Computed values

TiPt<sub>2</sub>NiSi<sub>4</sub> [Pm] was studied in DFT-PBEsol, where its average DOS within approximately ±0.2 eV of the Fermi level equals 0.577 states/eV per atom.
Within PET-OMAD-S (machine-learned potential), Mg<sub>2</sub>Cd<sub>4</sub>Se<sub>3</sub>Te<sub>3</sub> [P3m1] (at 1.5 GPa) is found to have an atomic volume of 30 Å3/atom.
Measurements on BaTiO3 (Pm-3m) find a Young's modulus of 120 GPa (cubic, ceramic, above Tc), a C11 of 214 GPa (cubic), a C12 of 140 GPa (cubic) and a C44 of 108 GPa (cubic, single crystal, paraelectric phase). Measurements on BaTiO3 (tetragonal, P4mm) find a shear modulus of 67 GPa (polycrystal, 293 K). Within DFT-PBE, cubic barium titanium oxide is found to have an isotropic shear modulus μ (Hill approximation) of 110.6 GPa, a Hill-averaged Young's modulus of 270.8 GPa, an elastic stiffness constant C<sub>11</sub> of 285.3 GPa, an elastic stiffness constant C<sub>12</sub> of 102.5 GPa and an elastic stiffness constant C<sub>44</sub> of 125.7 GPa.
Within DFT-PBE, half-Heusler LuPtBi is found to have an average DOS within approximately ±0.2 eV of the Fermi level of 0.080 states/eV per atom.